Calculations on a tetragonal Tl3In2AlSe6(100) slab in I4/mcm with r2SCAN+rVV10 yield an E_surf of 0.3 J/m^2.